| formula | system | theory | remark | energy of the final state relative to the neutral passivated site alone and a hole at the valence edge of 4H-SiC [eV] |
|---|---|---|---|---|
| a Si dangling bond (backed by three O) near the interface of SiO2 on the polar faces of 4H-SiC | 4.6 Å into the amorphous SiO2 from interface 1, the Si face, (0001), of 4H-SiC against SiO2, total charge +1, reaction: Si-H → bare Si + H on a nearby anion | HISS | one path at one site in one model; the products have a lower arrangement; the same calculation in HSE06 missed its lab check | 1.69 |